crystal; system; theory; remark; O 1s core-level shift from the substrate line (final-state part only) [eV]
hydroxylated wz-ZnO(0001) (5.6 μ-OH nm⁻²); "surface O atom (bonded to H and Zn, and to In of the adsorbate; 0.4 Å above the adsorbate-free surface's top heavy atom) beside the adsorbed product of the step O-H* + O-InMe2* → (O)2InMe* + CH4 (earlier: InMe3 binds at O-H and loses Me as CH4), coverage 0.92 × 10¹⁴ cm⁻²"; r2SCAN ΔSCF on r2SCAN+rVV10 geometries; "its lab check passed, but had no case like this; the slab has an unscreened polarization field; the product may have lower forms"; 0.89